Calculated properties

crystal	symmetry	case	functional	remark	highest-frequency Γ mode without LO–TO splitting [cm⁻¹]
Pd<sub>5</sub>Sn<sub>7</sub>	I4mm	uniaxial [100] strain of -1.5%	PET-OMat-S (machine-learned potential)	without LO-TO splitting	189